DFT results

Task: estimate the r2SCAN result for an In atom (neighbours O at 2.05, 2.07, 2.14, 2.15 and 2.27 Å; nearest metal Ga at 3.04 Å; 5.32 Å from the defect) at an O vacancy (charge +1; the missing O was bonded to 2 In and 1 Ga; nearest metals In at 1.9 Å, In at 2.0 Å, Ga at 2.6 Å, Ga at 2.7 Å and In at 3.5 Å) in amorphous form of InGaZnO4 (remark: a learned potential made the glass).
Answer: s-orbital spin population in the atom's PAW sphere 0.004 electrons, spin-up minus spin-down p occupancy of the atom's PAW sphere 0.003 electrons and d spin density integrated over the atom's PAW sphere 0.001 electrons

Task: estimate the PBEsol result for the band of the O-H stretch of OH bonded to Hf and Si (one mode per cell) at the reacting site before the step Hf-O-H* + ZrCl4 → Hf-O-ZrCl3* + HCl (earlier: HfCl4 binds at O-H and loses Cl as HCl, then H2O replaces the grafted group's Cl with OH, releasing HCl (three times)) on (101) surface of α-cristobalite SiO2 with 4.9 Q³ silanols/nm² (1.6 nm² supercell) (remark: such values missed their lab check in r2SCAN+rVV10).
Answer: ω_harm 3541 1/cm